Computed values

compound, system, functional, remark, molecular adsorption energy (negative if bound) [eV]
amorphous SiO2 with 4.1×10¹⁴ OH/cm², "(cyclopentadienyl)tris(dimethylamido)hafnium adsorbed on a full inhibitor layer of HCOOH (bound by HCOOH + OH* → CHO2* + H2O; 4.1 per nm²), 1.45 nm² cell", optB88-vdW//r2SCAN+rVV10, not checked against measurements; one patch of a glass that a learned potential made; the slab has a lower form, -0.89